DFT results

We ran r2SCAN+rVV10 on the orthorhombic Hf3AlN(001)/orthorhombic Ca3GeO(110) interface and found that its shortest distance across is 1.97 Å and its interface dipole is 0.93 eV.

When the Pt3Ga–AlGaN2(0001) interface is calculated with r2SCAN with HSE06 band edges (remark: this method failed its lab check), the electron barrier is 2.36 eV and the hole barrier is 1.82 eV.

We ran a dielectric-dependent hybrid+SOC on a BaZr0.25Ti0.75O3/YSc0.5Lu0.5O3 heterostructure (substrate: BaZr0.25Ti0.75O3(001)) and found that its hole barrier from the first layer into the second is -0.380 eV, its calculated first layer's gap is 3.402 eV and its calculated second layer's gap is 6.644 eV.

We ran r2SCAN+rVV10 on the cubic BAs(110)/cubic Ag2O(110) interface and found that its work of separation is 1.95 J/m², its shortest distance across is 1.39 Å and its interface dipole is 1.00 eV.

When the ScNi–Ge(110) interface is calculated with r2SCAN with HSE06 band edges (remark: this method failed its lab check), the electron barrier is 0.43 eV and the hole barrier is 0.23 eV.

We ran r2SCAN with HSE06 band edges on amorphous HfO2 with an IrZr metal gate (remark: a learned potential made the glass; doubtful) and found that its hole barrier is 4.056 eV.

When hexagonal Sc5Si3(10-10)/cubic KZnF3(110) is calculated with r2SCAN+rVV10 with HSE06 band edges (remark: this method failed a lab check: a barrier's change between two metals on one substrate), the electron barrier is 0.98 eV and the hole barrier is 5.40 eV.

We ran r2SCAN+rVV10 on Pm-3m ZrRh3(111) on C2/m Y2Si2O7(110) and found that its shortest distance across is 2.19 Å and its interface dipole is 0.91 eV.

When amorphous Al2O3 with a crystalline IrW metal gate, with 2 interfacial O atoms per nm² is calculated with r2SCAN (remark: a learned potential made the glass; this method failed its lab check), the effective work function is 5.122 eV.

We ran r2SCAN on ScAg on Ge(001) and found that its interface energy is -1.05 J/m².

When Mo substituting for Co at the CoSi2(001)/Si(001) interface with a half monolayer of Co (incorporated dose: 0.84x10^14 at/cm2) is calculated with r2SCAN (remark: another sort of site lies lower; the contact is strongly strained; an idealized interface; this method failed its lab check), the segregation energy (from the interior of CoSi2) is -0.94 eV.

We ran HSE06 on Ga in place of Si at the interface of SiO2 on Si(001), graded model (1.69×10¹⁴ per cm²) (remark: an idealized interface; this method failed its lab check) and found that its segregation energy (from the interior of Si) is -0.13 eV.